formula; system; theory; remark; result
[Ce(NO₃)(H₂O)₇]²⁺(aq); "square antiprismatic, doublet, ligand bound by 1 O; ligand, in any protonation state: nitrate"; B3LYP-D4/C-PCM with 12 explicit outer waters; -; "average distance between Ce and the ligand's coordinating O 2.614 Å; mean Ce–O(water) bond distance 2.569 Å; number of hydrogen bonds donated to outer-sphere water molecules 10; total number of HBs accepted from the outer solvating waters 4"
the reaction SiH2I* → SiHI* + H* on Si-terminated NbSi2(10-12); -; rev-vdW-DF2; "this method missed its lab check; a bond is so stretched that an adsorbate may be little more than its pieces; further bonds break past the saddle"; reaction barrier measured from the adsorbed reactant 0.20 eV
Si dangling bond (backed by three N) near the interface of SiO2 on Si3N4; 2.0 Å into the amorphous Si3N4 from interface 1, total charge 0, reaction: Si-H → bare Si + H on a nearby anion; RPBE; "one path at one site in one model; not checked against measurements"; forward activation energy 3.10 eV
diffusion of the pair of substitutional S and a vacancy on Ni sites in bulk CsCl-type NiAl; -; r2SCAN; not checked against measurements; energy barrier for migration 2.88 eV
amorphous InGaZnO₄ quenched at 270 K/ps; Ga atom (bonded to 4 O at 1.83 to 1.91 Å), defect-free, quenched sample 2; HSE06 on r2SCAN geometries; "such values missed their lab check; a learned potential made the glass"; C_Q (e²qQ/h) of ⁷¹Ga 14.6 MHz
bare W(110); "MoCl5 adsorbed on a full inhibitor layer of diethyl disulfide (bound by Et2S2 → 2 C2H5S*; 2.7 per nm²), 1.48 nm² cell, gas at 10 Pa"; transition-state theory on rev-vdW-DF2//r2SCAN+rVV10; "not checked against measurements; the inhibitors move aside, over an unknown barrier; with estimated vibrations"; log10 of the equilibrium fractional coverage by the intact molecule at 400 °C, ignoring reactions 0.0
clean m-HfO₂(1̄11); one impact of a neutral 5 eV H atom, incident along the normal, aimed at a point 0.1 Å from the highest Hf atom, on a line that passes 1.69 Å from O at the top and 0.10 Å from Hf 0.9 Å below the top, slab at 0 K, depths below the host's highest atom, negative above it; r2SCAN molecular dynamics; one trajectory, not a mean; "distance from the impinging particle to its closest neighbor after 0.3 fs of simulation time 3.28 Å; distance from the impinging particle to its closest neighbor after 2.3 fs of simulation time 2.76 Å; distance from the impinging particle to its closest neighbor after 4.3 fs of simulation time 2.29 Å; distance from the impinging particle to its closest neighbor after 6.3 fs of simulation time 1.82 Å; distance from the impinging particle to its closest neighbor after 9.2 fs of simulation time 1.25 Å; distance from the impinging particle to its closest neighbor after 10 fs of simulation time 1.31 Å"
adsorbate-free Rh(111); "surface Rh atom (bonded to 9 Rh, and to N of the adsorbate; 0.1 Å above the adsorbate-free surface's top heavy atom) beside intact adsorbed NH3, coverage 1.01 per nm²"; r2SCAN ΔSCF on r2SCAN+rVV10 geometries; -; "BE(Rh 3d5/2) relative to the Fermi edge with single-line experimental calibration 307.18 eV; Rh 3d5/2 core-level shift with respect to the substrate line -0.04 eV; initial-state term of ΔE_B(Rh 3d5/2) relative to the substrate line -0.20 eV; final-state relaxation term in BE(Rh 3d5/2) − BE(substrate Rh 3d5/2) 0.16 eV"
C on O's site in a stack of monoclinic HfO2(001) between Ti3AlC(001) electrodes; 1.5 Å from the electrode's outer plane at interface 1, at a site bonded to 2 Hf + 1 Ti, 7.5×10¹³ per cm²; LAK; "one site in one model; the defect moves or rebonds away from this site"; "number of electrons transferred from the defect to the electrode (Bader) -1.29; carbon Bader charge -2.39 e"
B₂O₃ cluster model B(OH)₂-OB(OH)₂ at the first transition state of its H₃PO₄-facilitated B–O hydrolysis in water; "3 further explicit waters, etchant at 1 mol/L, associative path; at this point: B-O forms"; B3LYP-D4/C-PCM; -; "B–O distance to the leaving group 1.395 Å; magnitude of the imaginary vibrational frequency 212 cm-1; B···O distance for the bond being formed 2.053 Å; angle between the incoming and leaving groups at the reaction center 95 deg"
step in which adsorbed MoCl₅ and adsorbed B react to give adsorbed MoCl₄ and adsorbed BCl on Mo(110); -; optB88-vdW//rev-vdW-DF2; "the same calculation in rev-vdW-DF2 missed its lab check; a lower path, on which other bonds change too, may exist; only an estimate, as no saddle converged"; E_TS − E_IS, with the reactants adsorbed separately as the initial state 0.68 eV
an isolated pair of neutral Ca and Ba atoms; lowest electronic state found, spin-unrestricted; scalar-relativistic r2SCAN; -; "net unpaired electron count at an internuclear distance of 0.25 Å 2; net unpaired electron count at an internuclear distance of 0.4 Å 2; net unpaired electron count at an internuclear distance of 0.7 Å 2; net unpaired electron count at an internuclear distance of 0.8 Å 2; net unpaired electron count at an internuclear distance of 0.9 Å 2; net unpaired electron count at an internuclear distance of 1 Å 4"